DFT results

formula  system  functional  remark  result
bare Ru(0001) surface  reaction Et2S → C2H5S* + C2H5* (Et2S = diethyl sulfide), 1.01 nm² cell  r2SCAN+rVV10  -  d_TS(C–S) of the bond cleaved in the reaction 2.25 angstrom; lower bound on ν_imag of the transition state 306 cm⁻¹
bare TiN(100) slab  reaction BuSH → SH* + C4H9* (BuSH = butanethiol), 1.16 nm² cell  r2SCAN+rVV10  -  d_TS(C–S) of the bond cleaved in the reaction 2.53 angstrom; lower bound on ν_imag of the transition state 228 cm⁻¹
bare W(110) surface  reaction thiophene → C4H4S* (with its ring open), 1.13 nm² cell  r2SCAN+rVV10  the saddle may be that of another motion  d_TS(C–S) of the bond cleaved in the reaction 1.85 angstrom; lower bound on ν_imag of the transition state 63 cm⁻¹; ZPE correction to the transition-state energy, relative to the separated reactants -0.05 eV
bare Cu(111) surface  reaction PhSH → SH* + C6H5* (PhSH = benzenethiol), 0.88 nm² cell  r2SCAN+rVV10  -  d_TS(C–S) of the bond cleaved in the reaction 2.17 angstrom; lower bound on ν_imag of the transition state 318 cm⁻¹